Calculated properties

TS2 for Ge–O cleavage in Ge(OH)-OGeOH (GeO cluster model) by HF + H3O⁺ in water, 3 further explicit waters, etchant at 1 mol/L, its parts already together, associative path; at this point: Ge-F forms, Ge-O breaks and H transfer by ωB97M-V/SMD//B3LYP-D4 => Ge–O(leaving group) Wiberg bond index 0.81, charge of the central Ge in Knizia's intrinsic atomic orbital scheme 0.90 e, IAO charge on the leaving O -0.91 e, forming-bond Ge–F Wiberg index 0.24
In3AlAs4 (P-43m), substitutional manganese on the indium site (MnIn), an ordered alloy by r2SCAN+rVV10 => number of unpaired electrons in the 0 charge state 4, number of unpaired electrons in the -1 charge state 5, local magnetic moment on the Mn atom in charge state 0, within its PAW sphere 3.97 μB, local magnetic moment on the Mn atom in charge state -1, within its PAW sphere 4.25 μB
Ni3Si (Pm-3m), Ar bound to the Ni vacancy, Ar next to 11 Ni and 1 Si, one Si atom moved from its own site to a site of Ni by r2SCAN+rVV10 on rescaled r2SCAN geometries (remark: not checked against measurements; the lowest interstitial has a host atom off its site, which may take a high barrier to reach; in the undisturbed crystal it would dissolve less, bind to vacancies more strongly and perhaps move faster; the small cell strains the interstitial, raising its energy) => ZPE-uncorrected E_bind(Ar_i–vacancy) with attraction taken as positive 4.86 eV, Ar–vacancy binding energy (relative to interstitial Ar, positive for attraction, with r2SCAN ZPE correction) 4.86 eV
GaN (wurtzite), Sr content 4.17% and Ti content 4.17% of cation sites, stress-free, one quasi-random Ga44Sr2Ti2N48 cell, lowest unconstrained path found for polarization reversal in 48 formula units by DFT-LDA (remark: not checked against measurements) => polarization reversal barrier 104.1 meV per formula unit
SiH3CH3 adsorbed on the N(CH3)2-precovered Si-terminated Mo3Si(110) surface (3.7 N(CH3)2/nm²), 1.35 nm² cell by rev-vdW-DF2 (remark: the layer rearranges into a higher form than its reference, and a lower one may exist; the search may have missed a lower arrangement of the layer) => net adsorbate charge (Bader partitioning of the electron density) -0.38 e, work function change upon adsorption, ΔΦ 0.33 eV, top harmonic vibrational frequency of the adsorbed species 3045 1/cm
Si dangling bond (backed by two O and one Si) with added SH near the interface of SiO2 on Si(001) (model 2), 0.9 Å into the amorphous SiO2 from interface 1 by hybrid DFT (HSE06) (remark: one site in one model; the defect moves or rebonds away from this site; the site was built around H, so may be tight; a lower structure may be missing; its depth differs with its charge; not checked against measurements) => passivation reaction energy (negative if exothermic) exchanging atoms with orthorhombic S8 and H2 molecules (Fermi level at mid-gap of Si) -0.84 eV, energy change on passivation by H2S, giving off 1/2 H2, with the Fermi level at the centre of the silicon band gap (negative if energy is released) -0.41 eV
reactant complex of the gas-phase protolysis Cu(iPr-amd) + H2O2 → Cu(OOH) + HiPr-amd, singlet; HiPr-amd: N,N'-diisopropylacetamidine, iPr-amd: N,N'-diisopropylacetamidinate by ωB97X-D3(BJ) => copper–nitrogen distance for the bond that the reaction cleaves 1.87 Å, Cu-N Mayer bond order (bond broken by the reaction) 0.73, hydrogen–oxygen distance for the bond that the reaction cleaves 1.06 Å, H-O Mayer bond order (bond broken by the reaction) 0.81, r(Cu–O) for the bond made in the reaction 1.96 Å, Mayer bond order of the Cu–O bond formed in the reaction 0.46
Ge(100)(2×1) with 0.5 ML OH and 0.5 ML H paired on each dimer, with OH confined to one side of the row, surface Ge atom (bonded to 3 Ge, and to C of the adsorbate; 1.5 Å below the adsorbate-free surface's top heavy atom) beside reacted ZnEt2 (split into C2H6OZn (with OH from the slab, on O) and C2H5 (on Ge)), coverage 0.78 per nm² by HSE06 ΔSCF on r2SCAN+rVV10 geometries (remark: its lab check passed, but had no case like this; a 3p hole stands in for the 3d one; other products may be lower) => Ge 3d5/2 BE (vs. E_vac of the adsorbate-free surface, one-point calibration to experiment) 34.03 eV, germanium 3d5/2 core-electron binding energy shift (ΔCEBE) from the same level in the substrate 0.08 eV
Ge2O≡Si• center near the interface of HfO2/SiO2 with Si0.75Ge0.25(001) coherently strained to Si, 0.4 Å into the Si0.75Ge0.25 from interface 4, the lower (001) face of Si0.75Ge0.25 against SiO2, total charge 0, reaction: Si-H + H2S → Si-SH + H2 by HISS (remark: one path at one site in one model; the products have a lower arrangement; not checked against measurements) => relative energy of the final state (zero = neutral passivated site alone + H2S gas) 0.22 eV
regular In atom (as a self-trapping site) near the interface of amorphous HfO2 on amorphous In3GaZn2O8, 6.2 Å into the amorphous In3GaZn2O8 from interface 2, at a site bonded to 4 O by HISS (remark: one site in one model; shallow levels aren't counted) => thermodynamically stable charge state for all Fermi levels in the gap of amorphous In3GaZn2O8 0.00 e
gas-phase reaction ScCl3 + PH3 → Sc(PH2)Cl2 + HCl by CCSD(T)//ωB97X-D3(BJ) (remark: the same calculation in ωB97M-V missed its lab check on transition metals' reaction enthalpies) => ΔH of reaction at 298 K 157.2 kJ/mol
oxo-transfer reaction Mo(CH2CHCHCH2)2 + N2O → MoO(CH2CHCHCH2)2 + N2 in the gas phase by ωB97X-D3(BJ) => entropy of activation along the spin-triplet route from free reactants at 298 K (1 bar standard state) -157.1 J/(mol K), ZPE(TS) − ZPE(separated reactants) for the triplet channel -0.4 kJ/mol
MgO (Fm-3m), substitutional chromium on the magnesium site (CrMg), charge +1, spin 3/2, about Oh symmetry by DD-PBE0 on HSE06 geometries => summed spin population Σρ(Cr) 2.86 electrons, summed spin population Σρ(Mg) 0.01 electrons, summed spin population Σρ(O) 0.14 electrons
a-As2Se3, one He atom, at one cell's bottleneck, centred 1.68 Å from the nearest atom of the undisturbed glass, closest contact He to As 2.70 Å by r2SCAN+rVV10 (remark: not checked against measurements; a learned potential made the glass; a lower path may be missing) => activation energy of permeability (peak of the lowest-barrier path across the glass, gas-phase reference) 0.55 eV, activation energy for diffusion, from the most stable site to the top of the easiest path through the glass 0.53 eV, ΔE_ZPE for the barrier to permeation 0.04 eV
elementary step Pt(CH3)2(CO)2* + * → Pt(CH2)(CH3)(CO)2* + H* on Pt(111) by harmonic transition-state theory on r2SCAN+rVV10//rev-vdW-DF2 (remark: the same calculation in rev-vdW-DF2 missed its lab check on barriers) => log₁₀ of the forward rate constant k_f (s⁻¹) at 200 °C 6.4, log₁₀ of the forward rate constant k_f (s⁻¹) at 300 °C 7.5, log₁₀ of the forward rate constant k_f (s⁻¹) at 400 °C 8.2, log10 of the reaction probability per incident gas molecule at 300 °C 0.0
amorphous In-Ga-Zn-O (In:Ga:Zn = 2:1:3), In atom (bonded to 4 O at 2.04 to 2.17 Å), defect-free, quenched sample 3 by LAK on r2SCAN geometries (remark: such values missed their lab check, which had only other elements; a learned potential made the glass) => ¹¹⁵In quadrupolar coupling constant C_Q 180 MHz
β-Ga2O3 (C2/m), magnesium–gallium defect pair (Mg(Ga)–Ga(i)), charge +1, spin 1/2, on the Ga site with 6 O at a mean 2.00 Å, about C1 symmetry, nucleus: O with 2 Ga at 1.82 Å and 1 Mg at 2.05 Å, 2.92 Å from the atom with the most spin by r2SCAN on HSE06 geometries (remark: this charge is never the stable one) => nuclear quadrupole coupling constant of ¹⁷O 4.63 MHz, spin density integrated over the atom's Voronoi cell 0.091 electrons
aqueous cleavage of the Si-O bond of Si(OH)3-OPO(OH)2 (a cluster model of phosphosilicate glass) by HF with HCl, 3 further explicit waters, etchant at 1 mol/L, its parts already together, associative path by ωB97M-V/SMD//B3LYP-D4 (remark: this method missed its lab check) => electronic energy ΔE of the prereaction complex referenced to the free reactants -78.0 kJ/mol, electronic energy of TS1 (Si–F bond formation and H transfer) relative to the separated reactants -51.7 kJ/mol, electronic energy of INT (adduct) relative to infinitely separated reactants -102.1 kJ/mol, electronic energy change from the isolated reactants to transition state 2 (Si-O bond dissociation) -87.1 kJ/mol, electronic energy of the exit-channel complex relative to the separated-reactant asymptote -107.0 kJ/mol
amorphous ZrF4, reaction Zr* + 4 F* + 4 Zn(C2H5)2(g) → Zr vacancy + Zr(C2H5)4(g) + 4 ZnF(C2H5)(g) at a top Zr atom (originally bonded to 6 F), 1.39 nm² cell by ωB97M-V//r2SCAN+rVV10 (remark: r2SCAN+rVV10 missed its lab check on which materials etch; one site of one small amorphous model) => overall energy of reaction per atom etched 8.12 eV
rutile (TiO2), substitutional nickel on the titanium site (NiTi), charge -1, spin 1/2, about C2h symmetry, nucleus: Ni with 6 O at 1.91 to 2.05 Å, part of the defect and with the most spin by PBEsol on HSE06 geometries (remark: not checked against measurements) => nickel-61 quadrupolar coupling constant C_Q -28.6 MHz
SiH2Cl2 on the InP(100) 2×2 reconstruction, P-dimer terminated, one H per dimer, coverage 0.72 per nm², intact by r2SCAN+rVV10 (remark: not checked against measurements; at best metastable, as a reacted form is lower in r2SCAN+rVV10) => energy of adsorption, negative when adsorption is favorable -0.50 eV
reaction Ni(dmap)2* → Ni(dmap)* + dmap* on Al-terminated NiAl(100), dmap: 1-dimethylamino-2-propoxide by RPBE//rev-vdW-DF2 (remark: a bond is so stretched that an adsorbate may be little more than its pieces) => forward barrier E_a,fwd, referenced to the adsorbed reactant 0.11 eV
RuSi (Pm-3m), Y migration by the vacancy mechanism, on Si's site, paired with a vacancy of Si, rich limits set by the pure elements or spontaneous vacancies, ignoring other compounds by DFT (r2SCAN) (remark: this method missed its lab check; diffusion in real samples may be far faster) => activation energy for diffusion including vacancy formation in the ruthenium-rich limit 2.66 eV, activation energy for diffusion including vacancy formation in the silicon-rich limit 2.93 eV
amorphous InGaO_x (In/Ga = 3/1), In atom (neighbours O at 2.07, 2.11, 2.14 and 2.34 Å; H at 1.73 Å; nearest metal In at 3.45 Å; 1.73 Å from the defect) at interstitial H (charge -1; as H on metal; nearest metals In at 1.7 Å, In at 2.0 Å, In at 3.0 Å, In at 3.3 Å and In at 3.4 Å) by HSE06 on r2SCAN geometries (remark: such values missed their lab check, which had only other elements; a learned potential made the glass; usually not the lowest form at this charge) => ¹¹⁵In quadrupolar coupling constant C_Q -251 MHz, EFG tensor asymmetry 0.35
low quartz (SiO2), fluorine–vacancy defect pair (FO–VO), net spin 1 μB at charge +2 and 0 μB at charge +1, in a metastable form at charge +1 by DD-r2SCAN (remark: one charge is never the lowest (negative U); the pair isn't bound at some charges; such values missed their lab check) => vertical transition energy for radiative electron capture, initial charge state +2 4.29 eV, E_abs for electron photoemission to the conduction band from q = +1 (vertical) 8.07 eV, classical (Franck-Condon) emission energy for radiative hole capture at charge +1 2.51 eV, optical ionization energy (vertical) for hole detrapping from charge +2 6.29 eV
β-Si3N4(0001) surface terminated with 6.0 NH2 and 6.0 NH per nm², band of the rock of NH2 bonded to Si (one mode per cell) at the reacting site after the step N-H* + HfCl4 → N-HfCl3* + HCl, 1.5 nm² cell by rev-vdW-DF2 (remark: such values missed their lab check in r2SCAN+rVV10; the product may have lower forms; less sure, as it couples to atoms that were held) => harmonic vibrational wavenumber ν̃ 800 1/cm
RuAl(110) with 1.0 F per nm² on the terrace, etch step *RuF2 + *F → RuF3(g) (the Ru is an adatom, and takes F from the terrace), 1.00 nm² cell by rev-vdW-DF2//r2SCAN+rVV10 (remark: not checked against measurements; a higher saddle may lie on the way; a structure isn't fully relaxed; its electronic state is in doubt; r2SCAN+rVV10's magnetism here may be an artefact; the open-shell product is less sure) => overall energy barrier, desorption included (largest energy rise from any state to any later state) 5.43 eV
CoAl (Pm-3m), under a constant hydrostatic pressure of 4 GPa, in shear on (110) along [001], other stresses relaxed, stress and strain counted from the hydrostatic state by DFT (r2SCAN) (remark: run without spin, though a magnetic state lies lower at the highest stress) => d(Co–Al) of the most stretched bond at shear strain γ = 0% 2.426 Å, d(Co–Al) of the most stretched bond at shear strain γ = 1.4% 2.443 Å, d(Co–Al) of the most stretched bond at shear strain γ = 3.5% 2.469 Å, d(Co–Al) of the most stretched bond at shear strain γ = 7% 2.518 Å, d(Co–Al) of the most stretched bond at shear strain γ = 10.5% 2.571 Å, d(Co–Al) of the most stretched bond at shear strain γ = 14% 2.627 Å
OH-terminated amorphous HfO2 (6.7 OH nm⁻²), surface Hf atom (bonded to 6 O, and to Se of the adsorbate; 3.3 Å below the adsorbate-free surface's top heavy atom) beside intact adsorbed H2Se, coverage 0.84 per nm² by r2SCAN on r2SCAN+rVV10 geometries (remark: one small patch, and a learned potential made the glass) => Bader effective charge of hafnium in the ground state 2.59 e, atoms-in-molecules (AIM) charge on Hf with the core vacancy present and its charge counted 2.72 e
reaction CoCl2* → CoCl* + Cl* on Si-terminated CoSi2(111) precovered with 3.6 N(CH3)2 per nm², 1.12 nm² cell by harmonic transition-state theory on rev-vdW-DF2 (remark: this method missed its lab check on clean surfaces' barriers; the layer rearranges into a higher form than its reference, and a lower one may exist) => log₁₀ of the forward rate constant k_f (s⁻¹) at 200 °C 8.7, log₁₀ of the forward rate constant k_f (s⁻¹) at 300 °C 9.4, log₁₀ of the forward rate constant k_f (s⁻¹) at 400 °C 10.0, log10 of the reverse rate constant in s⁻¹ at 300 °C, per site at unit coverages 3.9, log10 of the reactive sticking probability at 300 °C, assuming no blocking by the layer 0.0
Si-C scission of SiF3-C6H5 by OH⁻ in water, modelling a low-k film before or after plasma exposure, 3 further explicit waters, etchant at 1 mol/L, associative path by PBE0-D3(BJ)/SMD//B3LYP-D4 (remark: this method missed its lab check; the change with temperature is unreliable) => lg(k/s⁻¹) per bond from Eyring theory at 80 °C and c(etchant) = 1 mol/L -6.1
Al3Sc (Pm-3m), chlorine atoms randomly occupying aluminum lattice sites, 5.8 per 100 lattice sites, or 8% of the Al sites by DFT (PBEsol) (remark: many defects may have changed form on relaxing) => DOS at E_F 0.40 states/(eV atom)